formula & symmetry & method & remark & result \\
\hline
orthorhombic Fe$_3$CoB$_3$ & Pmc2$_1$ & DFT (r2SCAN) & - & heat of formation -0.24 eV per atom \\
orthorhombic MnFe$_2$B$_4$ & Immm & DFT (r2SCAN) & - & net magnetization 0.00 μB/atom \\
rhombohedral YAg$_2$ScO$_4$ & R$\bar{3}$m & DFT (r2SCAN) & - & density ρ 5.97 g/cm^3; decomposition energy (negative if stable) 174 meV/atom; cohesive energy E$_c$ 5.47 eV per atom \\
Zn7Be5Si6O24 & P1 & G0W0 with the Bethe-Salpeter equation (from r²SCAN) & - & lowest G₀W₀-BSE excitation energy at Q = 0 6.22 eV \\
CaPb(BO3)2 & R-3 & hybrid DFT (HSE06) & - & theoretical minimum direct band gap 4.18 eV; theoretical E$_g$ (with SOC) 3.65 eV \\
orthorhombic ZrTiCr$_2$As$_2$ & Pmc2$_1$ & DFT (r2SCAN) & - & volume per atom 16.0 A^3/atom \\
rhombohedral Al$_2$BiSb & R$\bar{3}$m & r²SCAN+rVV10 & - & volume per atom 24.5 A^3/atom \\
LaMg3N3 & Pc & r²SCAN+rVV10 & - & density ρ 4.35 g/cm^3; decomposition energy (negative if stable) 61 meV/atom; cohesive energy E$_c$ 4.52 eV per atom \\
hexagonal Cd$_3$CoCr$_8$S$_{16}$(10$\bar{1}$5) surface & P6$_3$mc & DFT (r2SCAN) & may be polar & surface energy γ 0.91 J m⁻² \\
Cu3AgPO2 & P1 & r²SCAN+rVV10 & - & density ρ 6.60 g/cm^3; decomposition energy (negative if stable) 90 meV/atom; cohesive energy E$_c$ 4.33 eV per atom; DOS at E$_F$ 0.16 per eV per atom \\
YAu3O6 & I41/a & DFT (r2SCAN) & - & volume per atom 13.6 A^3/atom \\
trigonal Al$_5$Cr$_3$O$_{12}$ & P321 & r²SCAN+U & - & density ρ 4.49 g/cm^3 \\